Computed values

4H-SiC (P63mc), C on Si's site next to C on Si's site, 4H polytype, charge +2, on the Si site with 4 C at 1.88 to 1.89 Å; r2SCAN meta-GGA; Bader charge of C (one atom 1.5 Å from the defect's centre) -1.16 e; Bader charge of C (one atom 1.7 Å from the defect's centre, the lower in value of 2 sorts there) -0.02 e; Bader charge of C (one atom 1.7 Å from the defect's centre, the higher in value of 2 sorts there) 0.06 e; Bader charge of C (mean over 2 atoms 2.1 Å from the defect's centre) -1.79 e; Bader charge of C (mean over 2 atoms 2.4 Å from the defect's centre) -1.93 e; Bader charge of Si (mean over 2 atoms 2.4 Å from the defect's centre) 2.67 e
TiC (titanium carbide) (Fm-3m), Ir diffusion via vacancies, on Ti's site, paired with a vacancy of Ti; r2SCAN meta-GGA (remark: not checked against measurements); solute-vacancy binding energy (positive if they attract) 0.82 eV
gas-phase abstraction Rh(EtCp)(CO)2 + H → Rh(cyclo[C(CH2CH2)CHCHCHCH])(CO)2 + H2; ωB97X-D3(BJ); C-H distance (reacting bond in the first reactant) 1.10 Å; C-H Mayer bond order (reacting bond in the first reactant) 0.97; Hirshfeld charge on the Rh in the first reactant 0.21 e; Hirshfeld charge on the C at the reaction site in the first reactant -0.12 e
gaseous RuH(PF3)3, name: hydridotris(trifluorophosphine)ruthenium; binary-encounter-Bethe (BEB) theory on G0W0 levels//ωB97X-D3(BJ) (remark: not checked against measurements); total electron-impact ionization cross section at 10 eV 0.153 Å²; total electron-impact ionization cross section at 12 eV 0.853 Å²; total electron-impact ionization cross section at 15 eV 2.21 Å²; total electron-impact ionization cross section at 20 eV 5.56 Å²; total electron-impact ionization cross section at 30 eV 12.7 Å²; total electron-impact ionization cross section at 50 eV 20.0 Å²